First-principles data

H at an N vacancy near the interface of hexagonal BN with monolayer MoS2 (1.8 Å into the h-BN from interface 1) was studied in TASK (remark: one site in one model; a metastable level in HSE06; includes a wider rearrangement of the stack; its depth differs with its charge; the same calculation in HSE06 missed its lab check), where its transition level above valence band of monolayer MoS2 (+2/+1) equals 1.39 eV and its transition level above valence band of monolayer MoS2 (+1/0) equals 0.35 eV. Within r2SCAN+rVV10, a near-interface V_O–F defect in an a-SiO2/ML MoS2 stack (z = 1.8 Å into amorphous SiO2, with z = 0 at interface 1) (remark: one site in one model; one charge is only metastable; includes a wider rearrangement of the stack; the same calculation in HSE06 missed its lab check) is found to have a transition level above valence band of monolayer MoS2 (0/-1) of 2.20 eV.